Computed values

r²SCAN on r²SCAN+rVV10 geometries gives a surface O atom (bonded to O and 3 La; 1.4 Å below the adsorbate-free surface's top heavy atom) beside reacted ClF3 (split into ClF (on La) and 2 × F (on La)) on bare hexagonal La2O3(0001) (coverage 0.83 per nm²) (remark: other products may be lower; a little less sure, as it converged slowly) an O Bader charge (core-hole state, incl. hole charge) of -0.46 e.
HSE06 hybrid DFT gives the Nb_Hf–H_i pair in monoclinic HfO2 (most stable geometry for each charge state) (remark: not checked against measurements) a hydrostatic strain-induced shift in formation energy for charge state q = 0 at ΔV/V = -1.5% of -36 meV, a hydrostatic strain-induced shift in formation energy for charge state q = 0 at ΔV/V = +1.5% of 41 meV, a change in defect formation energy at -2% biaxial strain in the (001) plane for charge state 0 of 68 meV, a change in defect formation energy at +2% biaxial strain in the (001) plane for charge state 0 of -48 meV, a formation energy change ΔE_form of the defect in charge state 0 (uniaxial stress ∥ [100], -1% strain) of -7 meV and a formation energy change ΔE_form of the defect in charge state 0 (uniaxial stress ∥ [100], +1% strain) of 6 meV.
r²SCAN+rVV10 predicts that the reaction NH2* + N2H4 → NHNH2* + NH3 (surface group's replacement) on amorphous Si2N2O with 1.7 NH2, 3.4 OH and 3.4 NH per nm² (1.18 nm² cell) (remark: one patch of a glass that a learned potential made) has an E_HOMO − E_vac of the slab before the reaction step of -5.58 eV, a pre-reaction slab LUMO (vs. vacuum) of -1.15 eV, a change in the slab's outward dipole per supercell on going from the initial surface to the saddle point of 0.25 e Å and a net charge on the reacting Si atom from Hirshfeld population analysis of the transition state of 0.52 e.
HSE06 ΔSCF on r²SCAN+rVV10 geometries predicts that an N atom (in H3N2; bonded to 2 H and N, and to Ti of the surface; accepting an H bond from O) of the adsorbed product of the step OH* + N2H4 → NHNH2* + H2O on hydroxylated anatase TiO2(001) surface (4.7 terminal OH/nm²) (at a coverage of 0.78/nm²) (remark: the real surface's full reconstruction is left out; the product may have lower forms) has a N 1s binding energy (referenced to the vacuum level of the adsorbate-free surface, calibrated to one measured line) of 406.38 eV.
r²SCAN+rVV10 gives a single Co adatom on Cu(110) under 3% of biaxial tension (remark: this method missed its lab check on metal adatoms; the adatom is metastable, as it's lower once it enters or rearranges the surface) an energy of adsorption from the free atom (negative for stable adsorption) of -3.811 eV.
transition-state theory on RPBE//r²SCAN+rVV10 predicts that the etch step (*Ge)2(*GeH)Ge(OH) + H2O(g) → (*Ge)(*GeH)Ge(OH)2 + *GeH (H2O breaking the Ge-Ge back bond) on (2×1)-reconstructed Ge(100) surface with one OH/H pair on every dimer and all OH on the same side of the row (reacting Ge with initial Ge–O 1.80 Å and Ge–Ge 2.44, 2.45, 2.52 Å, 2.45 Å bond cleaved, 1.28 nm² supercell) (remark: r2SCAN+rVV10 missed its lab check on barriers) has a log10 of the reaction rate per free site in s⁻¹ from the gas phase at 1 Torr and 25 °C of -21.3, a log10 of the reaction rate per free site in s⁻¹ from the gas phase at 1 Torr and 250 °C of -11.3, a log10 of the reaction rate per free site in s⁻¹ from the gas phase at 1 Torr and 600 °C of -5.7, a log10 of the elementary-step rate constant in s⁻¹ from the adsorbed state at T = 25 °C of -14.8 and a log10 of the elementary-step rate constant in s⁻¹ from the adsorbed state at T = 250 °C of -3.3.
r²SCAN+rVV10 predicts that a Si atom (bonded to 4 Cl, and to 2 O of the surface) of intact adsorbed SiCl4 on AlN(10-10), with one OH on each top Al and one H on each top N (coverage 1.08 per nm²) (remark: the surface is metastable, as it has a lower form; at best metastable, as a reacted form is lower) has a distance from Si to its nearest bonded Cl neighbour of 2.13 angstrom, a longest Si–Cl bond length of 2.29 angstrom, a Si–O bond length to the surface of 1.89 angstrom and a vertical distance above the highest heavy atom of the adsorbate-free surface of 1.4 angstrom.
HSE06 hybrid DFT gives K_Al in Y3Al5O12 garnet (site 16a, first coordination shell 6 × O, average site–O distance 1.92 Å) (remark: this charge state isn't settled) a nearest-neighbour distance dNN of K (neighbour: O), charge +2 of 2.33 angstrom, an off-center distance of the K dopant, charge state +2 of 0.65 angstrom, a nearest-neighbour distance dNN of K (neighbour: O), charge 0 of 2.37 angstrom, an off-center distance of the K dopant, charge state 0 of 0.27 angstrom, a nearest-neighbour distance dNN of K (neighbour: O), charge -1 of 2.35 angstrom and an off-center distance of the K dopant, charge state -1 of 0.17 angstrom.
r²SCAN ΔSCF predicts that the La_Zr–H_i pair in baddeleyite (ZrO2) (charge 0, atom: O with 1 H at 0.98 Å, 2 Zr at 2.20 Å, 1 La at 2.46 Å and 1 O at 2.55 Å, 1.0 Å from the defect) (remark: such values missed their lab check) has an O 1s XPS chemical shift vs. the equivalent site in the defect-free crystal of 1.80 eV, an O 1s BE shift referenced to the mean over O sites in the pristine host of 1.58 eV, an initial-state term of ΔEB(O 1s) (defective minus perfect crystal, same site) of 1.06 eV and a final-state contribution to the O 1s core-level shift relative to the same site in the perfect crystal of 0.74 eV.
harmonic transition-state theory on optB88-vdW//rev-vdW-DF2 gives the elementary step SiCl3N(CH3)2* → SiCl2N(CH3)2* + Cl* on the Si-terminated (210) surface of HfSi (cell with b < c < a) (remark: the same calculation in rev-vdW-DF2 missed its lab check on barriers) a log10 k_fwd (s⁻¹) at 200 °C of 10.8, a log10 k_fwd (s⁻¹) at 300 °C of 11.0, a log10 k_fwd (s⁻¹) at 400 °C of 11.2, a base-10 logarithm of the per-site reverse rate constant in s⁻¹ at 300 °C and unit coverages of -7.2 and a log10 of the reaction probability per gas-surface collision at 300 °C of 0.0.
HSE06-D3(BJ)//r²SCAN+rVV10 gives the reaction O-Mn(EtCp)* + NH3 → O-Mn(NH2)* + EtCpH (co-reactant's ligand exchange; following O-H* + Mn(EtCp)2 → O-Mn(EtCp)* + EtCpH; the grafted Mn is bonded to one O and one OH of the surface) on SiO2(101) surface (α-cristobalite) bearing 4.9 OH/nm² as single silanols (cell cross-section 1.63 nm² parallel to the surface) (remark: not checked against measurements; other bonds change too) a ΔE_rxn from the separated reactants to the separated products of -0.08 eV, a pre-desorption reaction energy, from separated reactants to adsorbed products of -0.99 eV and a desorption energy E_des (gaseous product) of 0.91 eV.
rev-vdW-DF2 gives the reaction Rh(acac)(CO)2* → Rh(acac)(CO)* + CO* on Rh(111) precovered with 3.8 CO per nm² (1.57 nm² cell, acac: acetylacetonate) a Rh-C bond length in the transition state (breaking bond) of 2.38 angstrom, an absolute value of the transition-state imaginary frequency, frozen slab of 77 cm⁻¹, a q_Bader(ads) at the TS of -0.09 e and a change in forward activation energy on including zero-point energy of -0.02 eV.
HSE06 on r²SCAN geometries predicts that an O atom (neighbours Zn at 1.87 Å (which has 2 O), Zn at 1.92 Å (4 O), In at 2.11 Å (6 O); 3.26 Å from the defect) at an O vacancy holding one H (charge 0; as H on metal; the missing O was bonded to 1 In and 2 Zn; nearest metals Zn at 1.8 Å, Zn at 1.9 Å, In at 2.7 Å, Zn at 3.2 Å and Zn at 3.7 Å) in amorphous In-Zn-O with In:Zn = 1:1 (remark: not checked against measurements; a learned potential made the glass; this form is never the stable one in HSE06) has an isotropic component of the ¹⁷O hyperfine tensor of -18.1 MHz, a principal value of A(¹⁷O) with the smallest magnitude of -10.9 MHz, an intermediate-magnitude principal component of the oxygen-17 hyperfine interaction of -10.9 MHz and a principal ¹⁷O HFCC (largest in magnitude) of -32.5 MHz.
r²SCAN+rVV10 predicts that one N2 molecule in amorphous phase of Hf2Si2O5N2 (at one cell's bottleneck, in a ring of 4 Hf, 2 Si, 1 N and 5 O atoms, centred 1.08 Å from the nearest atom of the undisturbed glass, closest contact N to O 2.35 Å, at the transition state) (remark: a learned potential made the glass; bonds of the glass change; for the intact gas, which may also react with the glass; the barrier is only a lower bound for its path) has a highest harmonic frequency of the guest (host atoms fixed) of 2300 cm⁻¹, a 2nd highest harmonic normal-mode frequency of the gas species with the glass network fixed of 380 cm⁻¹, a harmonic vibrational frequency of the guest's 3rd highest mode with the glass atoms frozen of 360 cm⁻¹, a rigid-host harmonic frequency ω of guest mode 4 (in descending order of frequency) of 300 cm⁻¹ and a rigid-host harmonic frequency ω of guest mode 5 (in descending order of frequency) of 210 cm⁻¹.
HSE06 on r²SCAN geometries gives an O atom (neighbours Zn at 2.06 Å (which has 3 O), In at 2.12 Å (5 O), In at 2.17 Å (5 O), In at 2.33 Å (6 O); 2.72 Å from the defect) at an O vacancy (charge 0; the missing O was bonded to 1 In and 3 Zn; nearest metals Zn at 1.6 Å, Zn at 1.8 Å, Zn at 1.8 Å, In at 2.6 Å and Zn at 3.1 Å) in amorphous In-Zn-O with In:Zn = 1:3 (remark: such values missed their lab check; a learned potential made the glass) a ¹⁷O NMR quadrupolar coupling parameter C_Q of -3.98 MHz and a ηQ of 0.40.
HSE06 (partly with r²SCAN force constants) + T-matrix and Boltzmann transport predicts that Nb on Zn's site in ZnInGaO4 (R3m) (ordered model, charge +3, no free-carrier scattering, 1e20 defects/cm³) (remark: the same calculation in r2SCAN missed its lab check on dopants that give free carriers; the defect's scattering is probably a little low; the real, disordered material conducts heat much less well) has a mean phonon-defect scattering rate τ⁻¹ at a frequency of 0.5 THz of 0.067 ns⁻¹ and a mean phonon-defect scattering rate τ⁻¹ at a frequency of 1 THz of 1.7 ns⁻¹.